DFT results

At the MS-B86bl level, aluminum replacing indium (site 2 of 2) in Ga2In4P3Sb3 [P1] (substituted fraction x = 1/8) (remark: doubtful: it includes the strain energy of another functional's geometry) shows a substitution energy E_sub of -0.42 eV. At the HSE06 level, mercury replacing indium in InZn3Y4 [R-3m] (substituted fraction x = 1/4) shows a substitution energy E_sub of 0.01 eV. At the PBEsol level, chromium replacing titanium in AlTi2N [P6_3/mmc] (substituted fraction x = 1/16) shows a substitution energy E_sub of 1.80 eV. At the rMS-RPBEl level, sulfur replacing fluorine (site 4 of 5) in VZr2NaF11 [C2/m] (substituted fraction x = 1/22) (remark: doubtful: it includes the strain energy of another functional's geometry) shows a substitution energy E_sub of 4.49 eV. At the r²SCAN+SOC level, vanadium replacing titanium in Ti4N5 [I4/m] (substituted fraction x = 1/16) (remark: doubtful: it includes the strain energy of another functional's geometry) shows a substitution energy E_sub of 1.45 eV. At the TM level, rhenium replacing palladium in pyrite-type PdSe2 (substituted fraction x = 1/8) (remark: doubtful: it includes the strain energy of another functional's geometry) shows a substitution energy E_sub of 0.25 eV. According to r2SCAN, rubidium replacing barium (site 3 of 3) in 6H-Ta2Ba4O9 [P6_3/m] (substituted fraction x = 1/8) has a substitution energy E_sub of 4.40 eV. At the r²SCAN+SOC level, gallium replacing indium in In3Fe2Hf3 [P31m] (substituted fraction x = 1/9) (remark: doubtful: it includes the strain energy of another functional's geometry) shows a substitution energy E_sub of -0.32 eV. According to PBEsol, tantalum replacing yttrium (next to 4 P) in Y4AsP2 [P2_1/m] (substituted fraction x = 1/16) has a substitution energy E_sub of 2.98 eV. At the PBEsol level, Si substituting for Be in zinc-blende BeS [F-43m] (1 in 27) shows a substitution energy E_sub of 4.66 eV. According to PBEsol, germanium replacing cobalt in CsCl-type GaCo (substituted fraction x = 1/16) has a substitution energy E_sub of 2.60 eV. According to r2SCAN, bromine replacing oxygen in zircon-type VYO4 (substituted fraction x = 1/24) (remark: doubtful: it includes the strain energy of another functional's geometry) has a substitution energy E_sub of 4.50 eV. According to PBEsol, silicon replacing aluminum in AlBa [R-3m] (substituted fraction x = 1/14) has a substitution energy E_sub of -0.72 eV. According to r²SCAN+SOC, Pt substituting for Si in NiSi2 [Fm-3m] (1 in 32) has a substitution energy E_sub of -1.32 eV. According to r2SCAN, Ca substituting for V in A15 V3Pd [Pm-3n] (1 in 24) has a substitution energy E_sub of 2.57 eV. At the r2SCAN level, antimony replacing titanium in karrooite (Ti2MgO5) [Cmcm] (substituted fraction x = 1/12) shows a substitution energy E_sub of 6.74 eV.